Simulation summary

CsDy$_{2}$Ag$_{3}$Te$_{5}$ in Cmcm by DFT-HSE06 (remark: 4f levels left out) -> calculated least direct gap 1.76 eV, calculated band gap with spin-orbit coupling 1.44 eV, calculated least direct gap with spin-orbit coupling 1.57 eV